DFT results

amorphous ternary oxide containing indium and gallium in a mole ratio of 2 to 1, In atom (bonded to 6 O; 3.97 Å from the defect) at interstitial H (charge -1; as H on metal; nearest metals In at 1.8 Å, In at 1.9 Å, In at 2.9 Å, In at 3.0 Å and Ga at 3.7 Å) by HSE06 on r2SCAN geometries (remark: such values missed their lab check, which had only other elements; a learned potential made the glass; usually not the lowest form at this charge) → indium-115 quadrupolar coupling C_Q 259 MHz
amorphous InGaZnO_x (In/Ga/Zn molar ratio 2/3/1), In atom (bonded to 6 O; 3.28 Å from the defect) at an O vacancy (charge 0; the missing O was bonded to 1 In, 1 Ga and 2 Zn; nearest metals Ga at 1.3 Å, Zn at 1.8 Å, Zn at 1.9 Å, In at 2.4 Å and In at 3.3 Å) by r2SCAN (remark: such values missed their lab check, which had only other elements; a learned potential made the glass) → indium-115 quadrupolar coupling C_Q 87 MHz, EFG asymmetry parameter η 0.42
amorphous ternary oxide containing indium and zinc in a mole ratio of 5 to 1, In atom (bonded to 5 O at 2.07 to 2.22 Å), defect-free, melt-quenched sample 4 by LAK on r2SCAN geometries (remark: such values missed their lab check, which had only other elements; a learned potential made the glass; the sign means little, as η is near 1) → indium-115 quadrupolar coupling C_Q 202 MHz
amorphous InGaZnO_x (In/Ga/Zn molar ratio 10/1/1), In atom (bonded to 5 O; 3.51 Å from the defect) at an O vacancy holding one H (charge -1; as H on metal; the missing O was bonded to 4 In; nearest metals In at 1.7 Å, In at 1.9 Å, In at 2.6 Å, In at 2.6 Å and In at 4.0 Å) by HSE06 on r2SCAN geometries (remark: such values missed their lab check, which had only other elements; a learned potential made the glass; it may ionize in a larger cell; metals trap two of the electrons, and in HSE06 such forms are almost never as stable as charge +1) → indium-115 quadrupolar coupling C_Q 332 MHz
amorphous InGaZnO_x (In/Ga/Zn molar ratio 3/2/1), In atom (bonded to 5 O; 3.67 Å from the defect) at an O vacancy holding one H (charge -1; as H on metal; the missing O was bonded to 4 In; nearest metals In at 1.9 Å, In at 2.1 Å, In at 2.4 Å, In at 2.9 Å and Ga at 3.5 Å) by LAK on r2SCAN geometries (remark: such values missed their lab check, which had only other elements; a learned potential made the glass; it may ionize in a larger cell; metals trap two of the electrons, and in HSE06 such forms are almost never as stable as charge +1) → indium-115 quadrupolar coupling C_Q 257 MHz
amorphous ternary oxide containing indium and zinc in a mole ratio of 1 to 3, In atom (bonded to 5 O; 3.33 Å from the defect) (the higher in coupling of 2 such) at an O vacancy holding two H (charge 0; as two H on metals; the missing O was bonded to 1 In and 3 Zn; nearest metals In at 2.0 Å, Zn at 2.1 Å, Zn at 2.1 Å, Zn at 2.3 Å and In at 3.3 Å) by HSE06 on r2SCAN geometries (remark: such values missed their lab check, which had only other elements; a learned potential made the glass) → indium-115 quadrupolar coupling C_Q 329 MHz
amorphous ternary oxide containing indium and gallium in a mole ratio of 3 to 1, In atom (bonded to 6 O; 2.76 Å from the defect) at an O vacancy (charge +2; the missing O was bonded to 4 In; nearest metals In at 2.5 Å, In at 2.6 Å, In at 2.7 Å, In at 2.8 Å and Ga at 2.9 Å) by HSE06 on r2SCAN geometries (remark: such values missed their lab check, which had only other elements; a learned potential made the glass; the sign means little, as η is near 1) → indium-115 quadrupolar coupling C_Q 285 MHz
amorphous In-Ga-Zn oxide (In:Ga:Zn = 2:1:3), In atom (bonded to 5 O and 1 H; to 6 O without the defect; 2.16 Å from the defect) at an O vacancy holding one H (charge +1; as H on metal; the missing O was bonded to 2 In, 1 Ga and 1 Zn; nearest metals Ga at 1.7 Å, In at 2.2 Å, In at 2.5 Å, Zn at 2.5 Å and Ga at 3.2 Å) by r2SCAN (remark: such values missed their lab check, which had only other elements; a learned potential made the glass) → indium-115 quadrupolar coupling C_Q -216 MHz, EFG asymmetry parameter η 0.81
amorphous ternary oxide containing indium and zinc in a mole ratio of 1 to 2, In atom (bonded to 6 O at 2.06 to 2.22 Å), defect-free, melt-quenched sample 5 by r2SCAN with semicore states (remark: such values missed their lab check, which had only other elements; a learned potential made the glass) → indium-115 quadrupolar coupling C_Q -170 MHz
amorphous ternary oxide containing indium and zinc in a mole ratio of 2 to 1, In atom (bonded to 5 O at 2.07 to 2.39 Å), defect-free, melt-quenched sample 5 by r2SCAN with semicore states (remark: such values missed their lab check, which had only other elements; a learned potential made the glass) → indium-115 quadrupolar coupling C_Q 165 MHz
amorphous InGaZnO_x (In/Ga/Zn molar ratio 5/1/3), In atom (bonded to 5 O; 3.30 Å from the defect) at an O vacancy holding one H (charge -1; as H on metal; the missing O was bonded to 2 In and 2 Zn; nearest metals Zn at 1.7 Å, Zn at 2.0 Å, In at 2.3 Å, In at 2.4 Å and Ga at 3.5 Å) by LAK on r2SCAN geometries (remark: such values missed their lab check, which had only other elements; a learned potential made the glass; it may ionize in a larger cell; metals trap two of the electrons, and in HSE06 such forms are almost never as stable as charge +1) → indium-115 quadrupolar coupling C_Q 233 MHz
amorphous InGaZnO_x (In/Ga/Zn molar ratio 4/1/1), In atom (with a share of the trapped electrons; neighbours O at 2.09, 2.18, 2.19 and 2.43 Å; nearest metal Zn at 2.64 Å; 1.78 Å from the defect) at an O vacancy with one H 3.6 Å away (charge -1; as H on metal; the missing O was bonded to 2 In, 1 Ga and 1 Zn; the metals nearest to the vacant site are Zn at 1.8 Å, In at 1.8 Å, Zn at 2.5 Å, In at 2.7 Å and In at 3.5 Å) by r2SCAN (remark: such values missed their lab check, which had only other elements; a learned potential made the glass; it may ionize in a larger cell; metals trap two of the electrons, and in HSE06 such forms are almost never as stable as charge +1) → indium-115 quadrupolar coupling C_Q -258 MHz, EFG asymmetry parameter η 0.71
In2O3 with an amorphous structure, In atom (bonded to 6 O; 2.74 Å from the defect) at two interstitial H from a split H2 (charge 0; as one H on metal and a hydroxyl; the metals nearest to either H are In at 1.7 Å, In at 2.7 Å, In at 2.8 Å, In at 2.9 Å and In at 3.2 Å) by LAK on r2SCAN geometries (remark: such values missed their lab check, which had only other elements; a learned potential made the glass; includes a lasting rearrangement of the glass) → indium-115 quadrupolar coupling C_Q 237 MHz